- Tl2MgCl4 (I4/mmm): r2SCAN meta-GGA density 4.88 g/cm³, energy above competing phases -1 meV/atom
- AlSbO4 (No. 155): r2SCAN+rVV10 density 2.98 g/cm³, energy above competing phases 417 meV/atom, cohesive energy 4.96 eV/atom
- SnRe47 (No. 189): r2SCAN meta-GGA formation energy 0.03 eV per atom
- MoP2 (C2/m): r2SCAN meta-GGA formation energy -0.52 eV per atom
- BiPd2Y (No. 225), compare: mixture: RPBE against the same mixture energy in RPBE above the mixture of its competing phases 69 meV per atom
- ordered CsI0.5Br0.5 (No. 51): HSE06 hybrid DFT theoretical least direct gap 4.91 eV
- BiAgSr (No. 129): r2SCAN+rVV10 energy above competing phases 34 meV/atom, states at Fermi level 0.04 per eV per atom
- TaO5P (No. 63), H interstitial defect (H_i): the study of a defect (r2SCAN, against HSE06's band edges, with one trapped carrier's self-interaction removed) defect's formation energy in mid-gap, under the growth that favours it 0.02 eV
- YAlGe (Cmcm), (130) surface: r2SCAN meta-GGA surface energy 0.98 J/m²
- Ca4GeN4 (P-43n): the study of doping limits (r2SCAN, against HSE06's band edges) p-type doping limit above the valence-band top 0.50 eV, n-type doping limit below the conduction-band bottom 1.66 eV
- NiAs-type ScTe (No. 194): DFT (PBE) magnetic moment 0.00 μB per atom
- Ti3Na2O7 (No. 11): r2SCAN meta-GGA density 3.46 g/cm³, energy above competing phases 8 meV/atom, cohesive energy 6.03 eV/atom; vs measured: density 3.507 g/cm³
- cubic CuCs2SbCl6: r2SCAN+rVV10 volume 27.4 Å³ per atom
- AuPt4U (No. 216): r2SCAN meta-GGA formation energy -0.68 eV per atom
- pyrite-type NiSe2: r2SCAN+rVV10 formation energy -0.35 eV per atom; vs measured: formation enthalpy -115.5 kJ/mol, or -0.399 eV/atom (298.15 K, direct reaction calorimetry)
- Ru: the Ru(0001) surface with 1 N, 1 O, 1 Ru and 1 H added, structure 3993cb: PBEsol energy from the start 0.57 eV